Simulation summary

an isolated slab with 5 metal-atom layers built from bulk P42/nmc ZrO2 in the (101) orientation (NH3 adsorbed on both surfaces at 3 per 45 Å² each, indexed to lattice parameters 3.6, 3.6 and 5.2 Å) was studied in r2SCAN+rVV10 (remark: not checked against measurements; it may have no barrier to the lower form; only metastable), where its average net cation charge from Bader analysis in cation layer 1 from the surface, mean of both surfaces equals 2.67 e, its average net cation charge from Bader analysis in cation layer 2 from the surface, mean of both surfaces equals 2.68 e and its average net cation charge from Bader analysis in cation layer 3 from the surface, mean of both surfaces equals 2.68 e.

SiF2ClBr → SiF2Cl + Br (gas phase) was studied in CCSD(T)//ωB97X-D3(BJ) (remark: not checked against measurements), where its bond dissociation energy at 0 K equals 4.15 eV.

Within r2SCAN+rVV10, polar orthorhombic (Pca21) ZrO2 with Gd on 6.25% of the cation sites, Ce on 3.12% of the cation sites and compensating vacancies on 1.56% of the O sites (stress-free, one quasi-random Zr29Gd2CeO63 cell, single domain, axis 1 the long one and 3 along the polarization as counted from fluorite) (remark: not checked against measurements) is found to have a stiffness tensor element c11 of 349 GPa, a stiffness tensor element c22 of 370 GPa, a stiffness tensor element c33 of 366 GPa, a stiffness tensor element c23 of 125 GPa, a stiffness tensor element c13 of 115 GPa and a stiffness tensor element c12 of 142 GPa.

BaAu2In2 (Pnma, no. 62) (geometry optimized at the r²SCAN level, axis convention b < a < c) was studied in LAK + Boltzmann transport with a constant mean free path (remark: not checked against measurements), where its [ρ(B) − ρ(0)]/ρ(0) (orbital, B ⊥ J, mean of three axes, Bλ = 100 T nm) equals 5.2 %, its [ρ(B) − ρ(0)]/ρ(0) (orbital, B ⊥ J, mean of three axes, Bλ = 1000 T nm) equals 97 %, its orbital contribution to the longitudinal magnetoresistance at Bλ = 100 T nm, averaged over x, y and z equals 2.6 % and its orbital contribution to the longitudinal magnetoresistance at Bλ = 1000 T nm, averaged over x, y and z equals 36 %.

The etch step (*NH)(*O)SiF2 + HF(g) → (*O)SiF3···*NH2 (HF adding across the Si-N back bond; once the site has reacted with 1 HF) on a-Si2N2O (1.7 NH2 nm⁻², 3.4 OH nm⁻², 3.4 NH nm⁻²) (initial-state bond distances at the Si site: 1.58 and 1.60 Å to F, 1.62 Å to O, 1.68 Å to N, surface cell of 1.18 nm²) was studied in RPBE//r2SCAN+rVV10 (remark: not checked against measurements; one patch of a glass that a learned potential made; one site of one small amorphous model; the surface is metastable, as it has a lower form), where its initial-state adsorption energy Ead (negative for binding) equals -0.45 eV and its reaction energy from separated reactants to product at the most favorable site found equals 0.03 eV.

Within transition-state theory on r2SCAN+rVV10, MoO2Cl2 adsorbed on a full inhibitor layer of 2,2,6,6-tetramethyl-3,5-heptanedione (enol) (bound by Hthd → C11H19O2* + ½ H2; 1.3 per nm²), less one molecule per cell, on Mo(110) (clean surface) (supercell area of 1.54 nm²) (remark: not checked against measurements; with estimated vibrations) is found to have an Arrhenius Ea for molecular desorption at 400 °C of 4.85 eV, a base-10 logarithm of the Arrhenius A factor for non-dissociative desorption in s⁻¹ at 400 °C of 18.2, a base-10 logarithm of the rate constant for desorption of the intact molecule in s⁻¹ at 250 °C of -28.5, a base-10 logarithm of the rate constant for desorption of the intact molecule in s⁻¹ at 400 °C of -18.1 and a base-10 logarithm of the rate constant for desorption of the intact molecule in s⁻¹ at 550 °C of -11.5.

the dissociation of adsorbed SiH3SiHSiH3 into adsorbed SiH3SiH and SiH3 on the Si-terminated CoSi2(111) surface was studied in harmonic transition-state theory on r2SCAN+rVV10//rev-vdW-DF2 (remark: the same calculation in rev-vdW-DF2 missed its lab check on barriers; a bond is so stretched that an adsorbate may be little more than its pieces; the saddle has no imaginary mode on a rigid slab), where its base-10 logarithm of the forward reaction rate constant in s⁻¹ at 200 °C equals 10.9, its base-10 logarithm of the forward reaction rate constant in s⁻¹ at 300 °C equals 11.2 and its base-10 logarithm of the forward reaction rate constant in s⁻¹ at 400 °C equals 11.4.

one K atom on free-standing graphene with a divacancy whose 4 rim atoms are replaced by N was studied in HSE06+rVV10 on r2SCAN+rVV10 geometries (remark: the same calculation in r2SCAN+rVV10 missed its lab check), where its binding energy at the global-minimum site with respect to the free atom, positive if bound equals 3.33 eV, its transition-state energy for penetration relative to the free atom equals 1.05 eV, its energy at the global minimum site vs. adatom on the pristine sheet equals -1.99 eV and its relative energy of the pass-through transition state (zero: adatom on pristine sheet) equals 2.39 eV.

Within HSE06 on r2SCAN geometries, the 36 Ga atoms in a-InGaZnO (In:Ga:Zn = 1:2:1) (defect-free, melt-quenched sample 2) (remark: such values missed their lab check; a learned potential made the glass) is found to have an avg. ⁷¹Ga QCC magnitude (C_Q, all sites) of 16.1 MHz, a mean absolute value of C_Q (eQV_zz/h) for ⁷¹Ga in the 24 GaO4 units of 15.8 MHz and a mean absolute value of C_Q (eQV_zz/h) for ⁷¹Ga in the 12 GaO5 units of 16.6 MHz.

Within one-shot HSE06 on r2SCAN+rVV10 orbitals and geometries, a slab model of the orthorhombic Pca21 HfO2 (111) surface (free-standing, 4 cation layers) (c as the polar axis, uptake of 4 H2O per surface plus transfer of 1 H⁺ from the positive to the negative surface, cell area 45 Å²) (remark: not checked against measurements; the lowest empty level may be a vacuum state; some molecules are loosely bound and turn easily; sensitive to the arrangement of H; the k-mesh can miss a band edge) is found to have an electron affinity E_vac − EC on the side with positive bound polarization charge of 1.49 eV, an electron affinity χ of the negatively poled surface of 0.55 eV and a computed bandgap energy (counting any surface states) of 5.45 eV.

Within harmonic transition-state theory on optB88-vdW//rev-vdW-DF2, the reaction acac* + CH3OH* → Hacac* + CH3O* on Ir(211) (Hacac: acetylacetone (enol), acac: acetylacetonate) (remark: the same calculation in rev-vdW-DF2 missed its lab check on barriers) is found to have a log10 k_fwd (s⁻¹ per site, unit coverages) at 200 °C of 7.2, a log10 k_fwd (s⁻¹ per site, unit coverages) at 300 °C of 8.1, a log10 k_fwd (s⁻¹ per site, unit coverages) at 400 °C of 8.7 and a log10 of the reverse reaction rate per site in s⁻¹ at unit coverages and 300 °C of 7.7.

Within a collision-limit estimate on CCSD(T)//PBE0-D3(BJ), the gas-phase reaction SnH2(NMe2)2 → SnH(NMe2)2 + H (remark: not checked against measurements) is found to have an upper limit of log10 k∞ (k∞ in s⁻¹) at 200 °C of -15.6, an upper limit of log10 k∞ (k∞ in s⁻¹) at 300 °C of -9.9 and an upper limit of log10 k∞ (k∞ in s⁻¹) at 400 °C of -5.9.

Within ωB97M-V//ωB97X-D3(BJ), the gas-phase dissociative electron attachment e⁻ + BCl3(AsH3) → BCl2(AsH3) + Cl⁻ (remark: not checked against measurements) is found to have a thermochemical onset at 0 K of 1.12 eV.

Within RPBE//r2SCAN+rVV10, the etch step (*Si)SiF3 + F2(g) → *SiF + SiF4(g) (F2 breaking the last Si-Si back bond; once the site has reacted with 2 F2) on Si0.5Ge0.5(100)-(2×1) with its dimer atoms each bearing one F (Si site, starting bond distances to F/F/F/Si = 1.56/1.59/1.60/2.34 Å, 1.22 nm² cell) (remark: not checked against measurements; one random arrangement of the alloy) is found to have a binding energy of the reactant on the surface before reaction (negative if bound) of 0.13 eV and a ΔEr from isolated reactants to desorbed products of -7.82 eV.

the gas-phase dissociative ionization e⁻ + SnCpCl3 → SnCpCl2⁺ + Cl + 2 e⁻ was studied in PBE0-D3(BJ)//ωB97X-D3(BJ) (remark: not checked against measurements), where its thermochemical onset at 0 K equals 10.89 eV.

The C primary knock-on atom (PKA) in silicon carbide (F-43m, no. 216) (22.6 eV PKA bonded to 4 Si, 184-atom supercell, 0 K, recoil along [1 0.08 0.09], 55° from the direction to a bonded neighbor, impact parameter 0.5 Å relative to the C atom 4.3 Å ahead, single trajectory) was studied in RPBE on r2SCAN geometries (remark: not checked against measurements), where its max. PE over trajectory frames (perfect lattice taken as zero) equals 17.80 eV.

Within ωB97M-V//ωB97X-D3(BJ), the CFBr2 + F⁺ + 2e⁻ channel in the electron ionization of gas-phase CF2Br2 is found to have a thermochemical onset at 0 K of 22.33 eV.

tetragonal (P42/nmc) HfO2 with Nd on 6.25% of the cation sites and compensating vacancies on 1.56% of the O sites (stress-free, one quasi-random Hf30Nd2O63 cell) was studied in r2SCAN (remark: the same calculation in r2SCAN+rVV10 missed its lab check; the tetragonal cell is distorted, and is tetragonal only on average), where its relative energy with respect to the ferroelectric Pca2_1 phase equals 33.4 meV per formula unit.

Ba-doped monoclinic Hf0.5Zr0.5O2 (P21/c) with Ba on 3.12% of cation sites and charge-compensating vacancies on 1.56% of O sites (on a (001) polar-phase template at +1% epitaxial strain, in its own energetically favored orientation, one Zr16Hf15BaO63 quasirandom configuration) was studied in LDA (remark: not checked against measurements), where its average low-frequency dielectric constant at constant strain equals 19.4, its static ε^S33 in the film frame, long axis along the normal and twofold axis in the plane equals 16.1, its average ion-clamped dielectric constant ε∞ equals 5.15, its lowest eigenvalue of the clamped static dielectric tensor equals 15.8, its ε2^S (static, ε1^S ≤ ε2^S ≤ ε3^S, principal values) equals 21.0 and its highest principal static k value at fixed strain equals 21.3.

Within r2SCAN+rVV10 on rescaled rev-vdW-DF2 geometries, substitutional As at the Al site 4.9 Å below the Al/Sc-terminated Al3Sc(111) surface (remark: the same calculation in rev-vdW-DF2 missed its lab check on pure metals) is found to have a substitution energy of As for Al (As referenced to gas-phase AsH3 minus 3/2 H2, Al to solid Al) of -0.66 eV.

Within B2GP-PLYP-D3(BJ)//ωB97X-D3(BJ), the gas-phase dissociative ionization e⁻ + AlCp → Al⁺ + Cp + 2 e⁻ (remark: not checked against measurements) is found to have a thermochemical onset at 0 K of 9.89 eV.

Within DD-PBE0 on r2SCAN geometries, potassium interstitial in amorphous Ga2O3 (net charge +1, mean of the cells) (remark: not checked against measurements; a learned potential made the glass; a lower path may be missing) is found to have a migration barrier over 10 Å from the lowest-energy site of 3.64 eV.

Within r2SCAN, a Zn atom (neighbours O at 1.83, 1.93 and 2.02 Å; nearest metal Zn at 2.65 Å; 6.43 Å from the defect) at an O vacancy holding one H (charge 0; as H on metal; the missing O was bonded to 1 In, 1 Ga and 2 Zn; nearest metals Zn at 1.9 Å, Ga at 2.0 Å, In at 2.1 Å, Zn at 2.3 Å and Zn at 3.4 Å) in a-InGaZnO (In:Ga:Zn = 1:1:2) (remark: a learned potential made the glass; it may ionize in a larger cell; this form is never the stable one in HSE06) is found to have a site-projected s spin magnetisation (PAW sphere) of 0.005 electrons, an on-site p spin magnetisation within the PAW radius of 0.007 electrons and a spin-up minus spin-down d occupation in the atom's PAW sphere of 0.010 electrons.

the gas-phase reaction Ta(O)Et3 → Ta(O)Et2 + Et was studied in a collision-limit estimate on CCSD(T)//PBE0-D3(BJ) (remark: not checked against measurements), where its upper limit of log10 k∞ (k∞ in s⁻¹) at 200 °C equals -15.0, its upper limit of log10 k∞ (k∞ in s⁻¹) at 300 °C equals -9.0 and its upper limit of log10 k∞ (k∞ in s⁻¹) at 400 °C equals -4.8.